r2SCAN+rVV10//rev-vdW-DF2 predicts that the reaction Si2H6* + Br* → SiH3SiH2* + HBr* on Si-terminated ZrSi2(021) (axes c < a < b) (remark: the same calculation in rev-vdW-DF2 missed its lab check; a pose with a barely broken bond is lower; probably too high; only an estimate, as no saddle converged) has an energy barrier measured from the isolated adsorbed reactants of 1.03 eV.
optB88-vdW//rev-vdW-DF2 gives the reaction Ru(EtCp)(dmpd)* + H* → Ru(dmpd)* + EtCpH* on Ru(0001) precovered with 10.1 H per nm² (1.59 nm² cell, EtCpH: 1-ethylcyclopentadiene, dmpd: 2,4-dimethylpentadienyl) (remark: the same calculation in rev-vdW-DF2 missed its lab check on clean surfaces' barriers; the search may have missed a lower arrangement of the layer; only an estimate, as no saddle converged) an energy barrier measured from the isolated adsorbed reactants of 1.79 eV.
RPBE//rev-vdW-DF2 gives the reaction CuCl* + H* → Cu* + HCl* on Cu(111) (remark: only an estimate, as no saddle converged) an energy barrier measured from the isolated adsorbed reactants of 0.99 eV.
optB88-vdW//rev-vdW-DF2 gives the elementary step CH<sub>3</sub>CH* + O* → CH<sub>2</sub>CH* + OH* on Mo(321) (remark: the same calculation in rev-vdW-DF2 missed its lab check) an energy barrier measured from the isolated adsorbed reactants of 1.06 eV.
optB88-vdW//rev-vdW-DF2 predicts that the reaction SiF* + H* → HF* + Si* on Ni/Si-terminated NiSi(111) (remark: the same calculation in rev-vdW-DF2 missed its lab check) has an energy barrier measured from the isolated adsorbed reactants of 2.26 eV.
RPBE//rev-vdW-DF2 predicts that the reaction CHCHCHCHCH* + O* → CHCHCCHCH* + OH* on Ni(111) has an energy barrier measured from the isolated adsorbed reactants of 1.16 eV.
RPBE//rev-vdW-DF2 predicts that Al(CH3)2* + TiI4* -> Al(CH3)2I* + TiI3* on Al-terminated Al3Ti (110) (remark: the saddle is only one stage's, and another may be higher; DFT didn't follow the whole path; further bonds break past the saddle) has an energy barrier measured from the isolated adsorbed reactants of 0.34 eV.
r2SCAN+rVV10//rev-vdW-DF2 predicts that the reaction NH3* + Cl* → NH2* + HCl* on Si-terminated C54-TiSi2(111) (remark: the same calculation in rev-vdW-DF2 missed its lab check) has an energy barrier measured from the isolated adsorbed reactants of 1.10 eV.
rev-vdW-DF2 gives the reaction Rh(cod)(Cp)* + H* → Rh(cod)* + CpH* on Rh(211) (cod: 1,5-cyclooctadiene) (remark: this method missed its lab check; the saddle is only one stage's, and another may be higher; a lower path, on which other bonds change too, may exist; DFT didn't follow the whole path) an energy barrier measured from the isolated adsorbed reactants of 0.94 eV.
optB88-vdW//rev-vdW-DF2 gives the reaction Ir(EtCp)(cod)* + H* → Ir(cod)* + EtCpH* on Ir(111) (EtCpH: 1-ethylcyclopentadiene, cod: 1,5-cyclooctadiene) (remark: the same calculation in rev-vdW-DF2 missed its lab check; the path may rise further; only an estimate, as no saddle converged) an energy barrier measured from the isolated adsorbed reactants of 0.89 eV.
r2SCAN+rVV10//rev-vdW-DF2 predicts that the elementary step CH<sub>3</sub>CH<sub>2</sub>OH* + F* → CH<sub>3</sub>CH<sub>2</sub>O* + HF* on W(110) (remark: the same calculation in rev-vdW-DF2 missed its lab check; a lower minimum lies just before the saddle) has an energy barrier measured from the isolated adsorbed reactants of 0.39 eV.
optB88-vdW//rev-vdW-DF2 predicts that the reaction NiCl* + H* → Ni* + HCl* on Si-terminated NiSi2(111) (remark: the same calculation in rev-vdW-DF2 missed its lab check; the path may rise further; only an estimate, as no saddle converged) has an energy barrier measured from the isolated adsorbed reactants of 1.32 eV.
rev-vdW-DF2 gives the surface reaction HI* + O* → OH* + I* on the Al-terminated Al<sub>3</sub>Ta(110) surface (remark: this method missed its lab check; the path may rise further; only an estimate, as no saddle converged; the top lies below the separated reactants or products) an energy barrier measured from the isolated adsorbed reactants of -0.01 eV.
optB88-vdW//rev-vdW-DF2 predicts that the reaction TaNCl2* + H* → TaNCl* + HCl* on N-terminated ε-TaN(10-11) (remark: the same calculation in rev-vdW-DF2 missed its lab check; only an estimate, as no saddle converged; a reactant or product has no intact minimum) has an energy barrier measured from the isolated adsorbed reactants of 4.14 eV.
rev-vdW-DF2 predicts that RhCl3* + H* -> RhCl2* + HCl* on Al/Rh-terminated RhAl (110) (remark: this method missed its lab check; only an estimate, as no saddle converged) has an energy barrier measured from the isolated adsorbed reactants of 0.67 eV.
RPBE//rev-vdW-DF2 predicts that SiI_ads + H_ads -> HI_ads + Si_ads on Mo<sub>5</sub>Si<sub>3</sub>(110) (Si-terminated) has an energy barrier measured from the isolated adsorbed reactants of 1.91 eV.
optB88-vdW//rev-vdW-DF2 gives Al(CH3)2Cl* + RuCl4* -> Al(CH3)2Cl2* + RuCl3* on Al-terminated RuAl (100) (remark: the same calculation in rev-vdW-DF2 missed its lab check; close to its periodic image, so may depend on the cell's size; further bonds break past the saddle) an energy barrier measured from the isolated adsorbed reactants of 0.71 eV.
RPBE//rev-vdW-DF2 predicts that the reaction HCl* + O* → OH* + Cl* on Si-terminated tetragonal WSi2(112) (remark: the surface itself rearranges; a lower minimum lies just before the saddle) has an energy barrier measured from the isolated adsorbed reactants of 0.11 eV.